Computed values

Formula, Space group, System, Method, Remark, Result
B2 PtHf, Pm-3m, -, PBEsol, -, density of states within about 0.4 eV of the Fermi level 0.847 states/eV per atom
NbTi2Mo3N6, P3m1, external pressure of 5 GPa, PBEsol, -, density of states within about 0.4 eV of the Fermi level 0.509 states/eV per atom
Co4GeSi3, P21, +0.5% uniaxial strain along [001], LDA, -, density of states within about 0.4 eV of the Fermi level 0.371 states/eV per atom
Cd6Zn2S3Se5, R3m, -, PBE, doubtful, density of states within about 0.4 eV of the Fermi level 0.151 states/eV per atom
Ge2Si9C, P3m1, "+1.6% equibiaxial strain in (0001), other strain components zero", LAK, -, density of states within about 0.4 eV of the Fermi level 0.043 states/eV per atom
Nb2S5, Pbam, external pressure of 7.5 GPa, PBEsol, -, density of states within about 0.4 eV of the Fermi level 0.457 states/eV per atom; enthalpy relative to the I4/mmm structure -572.2 meV/atom
FeTaO2S2, P2/m, lattice fixed to that of FeTaO2Se2, LDA+U, -, density of states within about 0.4 eV of the Fermi level 0.239 states/eV per atom; spin polarisation near the Fermi level 38.48 %; largest spin moment on one atom 3.613 μB
TaWSe2Te2, P3m1, +0.75% biaxial strain in the (0001) plane, PBE+D3(BJ), doubtful, density of states within about 0.4 eV of the Fermi level 0.453 states/eV per atom
TaNb3Co8, P-4m2, -, PBE, -, density of states within about 0.4 eV of the Fermi level 1.437 states/eV per atom
Mo2TaNbO8, Cmm2, biaxially strained by -3% in the (001) plane, LDA, -, "density of states within about 0.4 eV of the Fermi level 0.380 states/eV per atom; mean in-plane stress, positive in tension -11.30 GPa"
elemental antimony (Sb), R-3m, initially P21/m, PBE+D3(BJ), doubtful, density of states within about 0.4 eV of the Fermi level 0.424 states/eV per atom; energy relative to the Pm-3m structure 9.43 meV/atom
HfZrTi2W8, P3m1, biaxially strained by -2.4% in the (0001) plane, r²SCAN, -, "density of states within about 0.4 eV of the Fermi level 0.535 states/eV per atom; energy relative to the unstrained cell 26.01 meV/atom; mean in-plane stress, positive in tension -10.03 GPa"
TiNbTa2Si8, C222, -, PBE, -, density of states within about 0.4 eV of the Fermi level 0.320 states/eV per atom
Co2Pt5NiSi8, Cm, under uniaxial strain of +2% in the [100] direction, r²SCAN, -, "density of states within about 0.4 eV of the Fermi level 0.254 states/eV per atom; energy relative to the unstrained cell 3.644 meV/atom; uniaxial stress, positive in tension 4.358 GPa"
Co3Pd, Imm2, no spin, PBE, doubtful, density of states within about 0.4 eV of the Fermi level 2.532 states/eV per atom
Nb2TiWO8, Cm, under uniaxial strain of +1.5% in the [001] direction, r²SCAN, -, "density of states within about 0.4 eV of the Fermi level 0.321 states/eV per atom; uniaxial stress, positive in tension -5.826 GPa"
WMoP2I2, Pmc2_1, biaxially strained by -3% in the (010) plane, r2SCAN+D3(BJ), -, "density of states within about 0.4 eV of the Fermi level 0.559 states/eV per atom; energy relative to the unstrained cell 25.25 meV/atom; mean in-plane stress, positive in tension -6.036 GPa"
NbSi2C3, P3m1, -, PBE, "doubtful: the average over energy may be far from the value at the Fermi level itself, and can even change the other way", density of states within about 0.4 eV of the Fermi level 0.303 states/eV per atom
NbVO4, Cmmm, biaxially strained by +2.25% in the (001) plane, PBE, not the ground state; doubtful, density of states within about 0.4 eV of the Fermi level 0.674 states/eV per atom
Ti2Pt2GeSi, Pmn2_1, under uniaxial strain of -1% in the [010] direction, r²SCAN, "doubtful: the average over energy may be far from the value at the Fermi level itself, and can even change the other way", density of states within about 0.4 eV of the Fermi level 0.392 states/eV per atom
HfWN2, P-6, biaxially strained by +1.5% in the (0001) plane, PBE, -, "density of states within about 0.4 eV of the Fermi level 0.167 states/eV per atom; energy relative to the unstrained cell 9.564 meV/atom; mean in-plane stress, positive in tension 8.790 GPa"
HfPdNi, Pnma, external pressure of 10 GPa, LDA, -, density of states within about 0.4 eV of the Fermi level 0.651 states/eV per atom
Co2ZnSn, P4/mmm, in the ferromagnetic phase, LDA, -, density of states within about 0.4 eV of the Fermi level 0.718 states/eV per atom; largest spin moment on one atom 0.001 μB
GaB5N3As3, P3m1, at 4.5 GPa, optB88-vdW, -, density of states within about 0.4 eV of the Fermi level 0.105 states/eV per atom
Hg2Mn2N, Cmmm, -, AM05, -, density of states within about 0.4 eV of the Fermi level 0.639 states/eV per atom; largest spin moment on one atom 4.271 μB
KCo2Zn9, P6/mmm, -, LAK, -, density of states within about 0.4 eV of the Fermi level 0.502 states/eV per atom
ordered W0.25Mo0.75S2, Pm, -, rev-vdW-DF2, -, density of states within about 0.4 eV of the Fermi level 0.321 states/eV per atom
NbW3S8, P-6m2, "+2.4% biaxial strain in the (0001) plane, other dimensions held", revPBE, "doubtful: the average over energy may be far from the value at the Fermi level itself, and can even change the other way", density of states within about 0.4 eV of the Fermi level 0.190 states/eV per atom
HfTi2MoO8, Imm2, -, r²SCAN, -, density of states within about 0.4 eV of the Fermi level 0.190 states/eV per atom; spin polarisation near the Fermi level 95.97 %; largest spin moment on one atom 1.560 μB
Pd2Na, P63/mmc, -, PBE, -, density of states within about 0.4 eV of the Fermi level 0.634 states/eV per atom
TiRuNi2Si8, Cmmm, external pressure of 4 GPa, PBEsol, -, density of states within about 0.4 eV of the Fermi level 0.308 states/eV per atom
MoCrSb4, P2/m, -, PBEsol, -, density of states within about 0.4 eV of the Fermi level 0.813 states/eV per atom; largest spin moment on one atom 2.498 μB